Computed values

Hg4SiO4 in P-1; r2SCAN+rVV10; theoretical density: 9.58 g/cc; energy relative to the most stable decomposition products: 30 meV atom⁻¹; E_coh: 3.35 eV/atom
cubic intermetallic Co₂FeGa in Fm3̄m, #225; DFT-r2SCAN; theoretical density: 8.86 g/cc; energy relative to the most stable decomposition products: -14 meV atom⁻¹; E_coh: 4.49 eV/atom; total DOS at the Fermi energy: 0.34 per eV per atom
orthorhombic GeLuO₇RbTe in Ima2, #46; DFT-PBEsol; compression modulus: 148 GPa
monoclinic bismuth iridium oxide Bi₂IrO₅ in C2/m, #12; r2SCAN+rVV10; theoretical density: 9.86 g/cc; energy relative to the most stable decomposition products: 76 meV atom⁻¹; E_coh: 4.51 eV/atom; total DOS at the Fermi energy: 0.07 per eV per atom
tetragonal ordered CuSn₁.₅Si₀.₅N₂ in P4̄2₁m, #113; r2SCAN+rVV10; net spin moment: 0.00 μB per atom
cubic barium tantalum oxide BaTaO₃ in Pm3̄m, #221; DFT-PBEsol; compression modulus: 196 GPa
tetragonal FO₈PV₄ in P4/n, #85; r2SCAN+U; energy by which the lowest altermagnetic ordering is favored over its best non-AM competitor: -4.3 meV per magnetic atom
monoclinic Fe₂GeO₅ in C2/c, #15; DFT-HSE06; calculated smallest direct band-gap energy E_g,dir: 3.66 eV; calculated E_g^SOC: 3.53 eV